* CdSnGe2O6 (C2/c), (001) surface, 10.5 Å film: DFT (PBEsol) electron affinity 4.0 eV
* BaCoO3 (Cmcm, no. 63), (100) surface, 5.7 Å film: HSE06 hybrid DFT electron affinity 2.7 eV
* ZrBrCl, Se substituting for Cl in a sheet, 8.33% Se: DFT (PBEsol) (remark: doubtful) electron affinity 4.3 eV
* BiF3 (Cmcm), (100) surface, 9.5 Å film: r2SCAN+D4+SOC electron affinity 3.0 eV
* Cs3AuGe4 (Pmmn, no. 59), (001) surface, 12.2 Å film: HSE06 hybrid DFT electron affinity 2.2 eV
* WSTe (Imm2, no. 44), 2D sheet, 2 layers: HSE06+D3(BJ) electron affinity 3.6 eV
* Ga3Al2P3Sb2 (R3m, no. 160), (11-20) surface, 6.1 Å film: HISS+SOC (remark: doubtful: this k-mesh is coarse for a metal) electron affinity 4.7 eV
* FeNb2O6 (C2/m, no. 12), (010) surface, 3.7 Å film: r2SCAN meta-GGA electron affinity 3.8 eV
* Ta3O7F (Cmmm, no. 65), (010) surface, 5.3 Å film: r2SCAN+D3(BJ) electron affinity 3.2 eV
* LaAgInGa (F-43m, no. 216), (110) surface, 5.0 Å film: HSE06 hybrid DFT electron affinity 3.4 eV
* Cs2CaClI3 (Immm, no. 71), (010) surface, 12.1 Å film: vdW-DF-C09 electron affinity 1.3 eV
* BaHfS3 (Pnma, no. 62), (001) surface, 6.9 Å film: HSE06 hybrid DFT (remark: doubtful: the cells may differ in a second way, such as a distortion that only some of them made, so their differences needn't come from the stated change) electron affinity 3.9 eV